Within TM, Y2AgAuTe (space group No. 187) (P = 1.5 GPa) is found to have a N(E) within ~0.2 eV of EF of 1.027 states/eV per atom.
Within DFT (PBEsol), IrPd3In4 (space group P4/mmm) is found to have a N(E) within ~0.2 eV of EF of 0.311 states/eV per atom.
LaRhAs (space group No. 109) was studied in r2SCAN+SOC, where its N(E) within ~0.2 eV of EF equals 0.529 states/eV per atom.
Sr2LaCu (space group No. 99) was studied in r2SCAN meta-GGA, where its N(E) within ~0.2 eV of EF equals 1.151 states/eV per atom, its direction-averaged Drude plasma frequency equals 2.574 eV, its ħω_p,ab equals 2.446 eV, its ωp ∥ c equals 2.812 eV, its (ρλ)_avg over directions equals 20.40 10⁻¹⁶ Ω m² and its resistivity–mean free path product in the basal plane equals 21.16 10⁻¹⁶ Ω m².
CaPtPb2O6 (space group No. 65) ([100] axis strained uniaxially by +3%) was studied in DFT (PBEsol) (remark: doubtful: the average over energy may be far from the value at the Fermi level itself, and can even change the other way), where its N(E) within ~0.2 eV of EF equals 0.298 states/eV per atom.
Within MS0, Mg3Al (space group No. 221) is found to have a N(E) within ~0.2 eV of EF of 0.394 states/eV per atom.
B19 TiPd (space group Pmma) was studied in rev-vdW-DF2, where its N(E) within ~0.2 eV of EF equals 1.188 states/eV per atom and its mean magnitude of the group velocity on the Fermi surface equals 2.927 10⁵ m/s.
InAl3N2As2 (space group No. 156) (+3.6% shear, axes [1-100] and [11-20]) was studied in r2SCAN meta-GGA, where its N(E) within ~0.2 eV of EF equals 0.051 states/eV per atom, its elastic strain energy equals 2.543 meV/atom and its tangential stress equals 1.336 GPa.
Co2ZrGe2 (space group I4/mmm) (+0.8% biaxial strain in the (110) plane) was studied in DFT-LDA, where its N(E) within ~0.2 eV of EF equals 0.601 states/eV per atom, its elastic strain energy equals 2.022 meV/atom and its mean in-plane stress σ∥ (positive = tensile) equals 2.915 GPa.
Cu5InGe (space group No. 123) was studied in WC, where its N(E) within ~0.2 eV of EF equals 0.342 states/eV per atom.
Within WC, Pd2GeSi (space group No. 225) is found to have a N(E) within ~0.2 eV of EF of 0.413 states/eV per atom and a mean magnitude of the group velocity on the Fermi surface of 8.269 10⁵ m/s.
Within WC, TaNbGe (space group Fmmm) (+1% uniaxial strain along [001]) is found to have a N(E) within ~0.2 eV of EF of 0.671 states/eV per atom.
Ta2Ge (space group No. 140) was studied in DFT (PBEsol), where its N(E) within ~0.2 eV of EF equals 0.585 states/eV per atom, its direction-averaged Drude plasma frequency equals 3.526 eV, its ħω_p,ab equals 3.251 eV, its ωp ∥ c equals 4.020 eV, its (ρλ)_avg over directions equals 15.48 10⁻¹⁶ Ω m² and its resistivity–mean free path product in the basal plane equals 18.50 10⁻¹⁶ Ω m².
Within TPSS, HfAl5 (space group No. 65) ([001] axis strained uniaxially by +1%) is found to have a N(E) within ~0.2 eV of EF of 0.543 states/eV per atom, an elastic strain energy of 0.374 meV/atom and a tension-positive uniaxial stress of 0.762 GPa.
Within HISS, Zr4CN (space group I-4m2) (on the lattice of Ti4CN) is found to have a N(E) within ~0.2 eV of EF of 0.333 states/eV per atom.
Ge2SiC (space group No. 115) was studied in DFT-LDA, where its N(E) within ~0.2 eV of EF equals 0.065 states/eV per atom.